Calculated properties

[HSE06 hybrid DFT] orthorhombic Hg2Zn6S6TeSe in #44, -0.8% biaxial strain in the (001) plane: unit-cell parameter a = 7.942 Å, lattice constant b = 7.964 Å, lattice parameter c = 11.48 Å, mass density = 5.453 g cm⁻³, average distance from each atom to its closest neighbor = 2.393 Å, d_min(Te–first shell) = 2.587 Å
[TPSSh] trigonal Sn2Zr2S5Se3 in #156, at 4 GPa: calculated band-gap energy = 0.95 eV